At the PBE level, La4 Mg1 O1 S6 (P6<sub>3</sub>mc, no. 186) (using the La<sub>4</sub>MnOS<sub>6</sub> cell parameters) (remark: without LO-TO splitting) shows a highest-frequency Γ mode without LO–TO splitting of 366 cm^-1.